Computed values

According to r2SCAN, Y5ScAl6 (Immm) has a Re εr at 633 nm wavelength of -0.51 and an Im(ε) at 633 nm of 30.
According to r2SCAN, Y2CoSi3 (P6/mmm) has a Re εr at 633 nm wavelength of 4.0 and an Im(ε) at 633 nm of 15.
According to r2SCAN, Ca2Cu4Zn3Ga (P-4m2) has a Re εr at 633 nm wavelength of -20 and an Im(ε) at 633 nm of 10.
At the r2SCAN level, Nb2RuSi2 (C2/m) shows a Re εr at 633 nm wavelength of 5.6 and an Im(ε) at 633 nm of 28.
According to r2SCAN, W3IrB3 (Cmcm) has a Re εr at 633 nm wavelength of -1.0 and an Im(ε) at 633 nm of 30.
At the r2SCAN level, GdCd2 (P6/mmm) shows a Re εr at 633 nm wavelength of -6.9 and an Im(ε) at 633 nm of 16.
According to r2SCAN, Ba2Au3Ga4Sn (P-4m2) has a Re εr at 633 nm wavelength of -5.7 and an Im(ε) at 633 nm of 19.
According to r2SCAN, Mg3Zn11 (Immm) has a Re εr at 633 nm wavelength of -21 and an Im(ε) at 633 nm of 27.
According to r2SCAN, Ta3Nb2W (P21/m) has a Re εr at 633 nm wavelength of -0.85 and an Im(ε) at 633 nm of 16.
According to r2SCAN, Eu2SiN3 (Cmce) has a Re εr at 633 nm wavelength of 6.7 and an Im(ε) at 633 nm of 2.9.
According to r2SCAN, VFe9Al2 (P4/mmm) has a Re εr at 633 nm wavelength of -6.1 and an Im(ε) at 633 nm of 29.
At the r2SCAN level, RhIn6Ge2 (P-62m) shows a Re εr at 633 nm wavelength of -18 and an Im(ε) at 633 nm of 34.
At the r2SCAN level, Sc3ZnGa2 (P-3m1) shows a Re εr at 633 nm wavelength of 1.2 and an Im(ε) at 633 nm of 27.
According to r2SCAN, YbCr2Al20 (Fd-3m) has a Re εr at 633 nm wavelength of -14 and an Im(ε) at 633 nm of 34.
At the r2SCAN level, DyOs2 (P63/mmc) shows a Re εr at 633 nm wavelength of -2.2 and an Im(ε) at 633 nm of 37.
At the r2SCAN level, YRh4Al8 (I4/mmm) shows a Re εr at 633 nm wavelength of -8.4 and an Im(ε) at 633 nm of 9.9.